First-principles data

We ran PBE+D4 on In2SeS [P-6m2] and found that its volume is 27.6 Å³/atom.
We ran PET-MAD-S 1.6 (machine-learned potential) on CuAlTi$_{2}$O$_{6}$ [R3, rhombohedral] (-2.25% biaxial strain in the (0001) plane, other dimensions held) and found that its energy relative to the unstrained cell is 18.06 meV/atom and its mean in-plane stress, positive in tension is -13.64 GPa.